When a 2D sheet of ZrMo2O8 [#164] (layer count 1) is calculated with PBE+D3(BJ), the CBM effective mass is 0.67 mₑ.
We ran DFT (PBEsol) on ordered Si1.5Ge0.5C [#20] (remark: doubtful: the gap is so narrow that the bands may be inverted) and found that its CBM effective mass is 0.22 mₑ.
When a 2D sheet of CdCl2 [#115] (2 layers thick) is calculated with r²SCAN+D3(BJ), the CBM effective mass is 0.46 mₑ.
When ordered Zn0.75Cd0.25S0.5Se0.5 [#42] is calculated with PBE+D3(BJ), the CBM effective mass is 0.11 mₑ.
We ran GLLB-SC on W2MoS5Se [Cm] (remark: doubtful) and found that its CBM effective mass is 0.65 mₑ.
We ran AM05 on BaNaCuO2 [#15] and found that its CBM effective mass is 0.86 mₑ.
We ran rev-vdW-DF2 on H4SnN2F2 [#12] and found that its CBM effective mass is 0.41 mₑ.
We ran rev-vdW-DF2 on a sheet of SnZnS2 [R3m] (2 layers) and found that its CBM effective mass is 0.56 mₑ.